| Crystal | System | Theory | Remark | Zr 3d5/2 core-level shift with respect to the substrate line [eV] | Initial-state term of ΔEB(Zr 3d5/2) relative to the substrate line [eV] | Final-state contribution to the Zr 3d5/2 core-level shift relative to the substrate peak [eV] |
|---|---|---|---|---|---|---|
| (-111)-oriented monoclinic ZrO2 after surface hydroxylation (4.5 × 10¹⁴ OH/cm² in bridging sites) | surface Zr atom (bonded to 6 O, and to Cl of the adsorbate; 1.5 Å below the adsorbate-free surface's top heavy atom; one of 2 alike) beside the adsorbed product of the step O-H* + HfCl4 → O-HfCl3* + HCl, coverage 0.75 per nm² | r2SCAN ΔSCF on r2SCAN+rVV10 geometries | its lab check passed, but had no case like this; the product may have lower forms; less sure for a transition metal in a compound | -0.14 | -0.20 | 0.06 |